DFT results

Task: estimate the r2SCAN result for tetragonal FeCo5Ga2 [No. 139].
Answer: ρ_calc 8.78 g/cm3, signed distance to the hull of all other phases (positive above) 39 meV per atom, energy of cohesion 4.36 eV atom⁻¹ and N(EF) 0.36 per eV per atom

Q: What does r2SCAN give for monetite (dicalcium phosphate) [No. 1]?
A: The ρ_calc is 2.92 g/cm3, the signed distance to the hull of all other phases (positive above) is -7 meV per atom and the energy of cohesion is 5.33 eV atom⁻¹.
In experiments on CaHPO4 (triclinic, P-1), the density is 2.92 g/cm³.